Calculations on a vacancy of Ga next to interstitial F in wurtzite GaN in P63mc (in its lowest form at each charge) with hybrid DFT (HSE06) (remark: not checked against measurements) yield a lowest principal value of the force dipole tensor at defect charge q = -2, Fermi level at the top of the valence band (positive when it dilates the crystal) of 8.5 eV, an elastic dipole tensor, middle principal component, q = -2, E$_{F}$ at VBM, positive if the defect expands the lattice of 9.8 eV and a largest principal value of the elastic dipole tensor in charge state -2 with the Fermi level at the VBM (positive for lattice expansion) of 13.5 eV.
Calculations on the band of the bend of NH bonded to two Si (the 2nd highest in wavenumber of 3 such; 3 modes per cell) on amorphous Si$_{3}$N$_{4}$ slab bearing 4.3 NH$_{2}$ and 4.3 NH per square nanometer of surface (cell area 1.2 nm²) with r2SCAN+rVV10 (remark: such values missed their lab check in r2SCAN+rVV10; one small patch, and a learned potential made the glass) yield a harmonic vibrational frequency of the band's lowest mode of 1080 cm⁻¹, a harmonic vibrational frequency of the band's highest mode of 1137 cm⁻¹, a harmonic frequency (E ⊥ surface) of 1130 cm⁻¹ and a harmonic IR band position for light polarized parallel to the surface of 1106 cm⁻¹.
Calculations on the Si$_\text{Ge}$–P$_\text{Ge}$ complex in diamond-cubic germanium in Fd$\bar{3}$m (at the measured lattice, charge +1, atom: Ge with 1 P at 2.43 Å and 3 Ge at 2.46 to 2.47 Å, 2.4 Å from the defect) with r2SCAN ΔSCF (remark: such values missed their lab check; one k-point can split like atoms by about 0.3 eV) yield a Ge 2p core-level binding energy shift from the defect-free crystal of 0.61 eV, an initial-state Ge 2p binding-energy shift with respect to the pristine crystal of 0.57 eV and a core-hole screening component of the germanium 2p XPS chemical shift vs. the defect-free crystal of 0.04 eV.
Calculations on AbA-BcB-CaC-AbA stacked 4-layer WSe$_{2}$ (bottom-up stacking notation, uppercase anions) with rev-vdW-DF2 (remark: not checked against measurements) yield a lattice constant (fixed at the monolayer value) of 3.299 Å, an interlayer binding energy per unit area per interface of 22.45 meV Å⁻², a Δφ (electrostatic potential in vacuum, above minus below) of -160.5 mV and an out-of-plane 2D polarization (positive upward) of -1.421 pC/m.